Calculated properties

[DFT-r2SCAN] monoclinic In4Al2AsPSb4 (space group C2), under an applied pressure of 3 GPa (remark: without LO-TO splitting): highest optical phonon frequency at Γ = 365 cm^-1
[PET-MAD-S 1.6 (machine-learned potential)] RaMg2S2O (space group Immm): G_VRH = 33.24 GPa, Young's modulus (Voigt–Reuss–Hill average) = 86.35 GPa, Poisson's ratio (Hill) = 0.299, aggregate compressional wave velocity VP = 5.002 km/s, transverse acoustic velocity vT in polycrystalline form = 2.678 km/s, Debye temperature ΘD from the average sound velocity = 321.8 K
[DFT-PBEsol] monoclinic barium bismuth oxide (space group C2/m): E_f = -1.90 eV/atom
[DFT-r2SCAN] Y3Ru2Cu (space group P4/mmm): calculated density = 7.354 g cm⁻³, mean nearest-neighbour distance = 2.929 Å, lattice parameter a = 3.407 Å, cell length c = 10.36 Å, average of the 14 shortest interatomic distances from the Cu site = 3.189 Å